Simulation summary

Crystal; Case; Theory; Remark; Effective coordination number in cation layer 1 from the surface, averaged over both faces; Effective coordination number in cation layer 2 from the surface, averaged over both faces; Effective coordination number in cation layer 3 from the surface, averaged over both faces
antipolar Pbca HfO₂ (010) slab in vacuum (6 cation layers); indexed on a 10.0 × 5.2 × 5.0 Å cell, at -1.5% biaxial strain, bare; r2SCAN+rVV10; not checked against measurements; 5.1; 6.8; 6.8